Simulation summary

compound	space group	case	theory	remark	result
Zn_6 on the α-cristobalite SiO$_2$(101) surface, surface F concentration 4.9 nm⁻²	-	non-reacted adsorption configuration	rev-vdW-DF2	the same calculation in r2SCAN+rVV10 missed its lab check; a larger cell may hold a lower, longer shape; the flat form isn't level	energy of the heaped or upright form relative to the flat-lying form -0.32 eV
monoclinic HfO2	P21/c	Sc on Hf's site next to W on Hf's site, charge 0, spin 1/2, about C1 symmetry	r2SCAN on HSE06 geometries	-	combined contribution of all hafnium atoms to the net spin magnetisation 0.04 electrons; combined contribution of all oxygen atoms to the net spin magnetisation 0.21 electrons; combined contribution of all scandium atoms to the net spin magnetisation 0.00 electrons; combined contribution of all tungsten atoms to the net spin magnetisation 0.74 electrons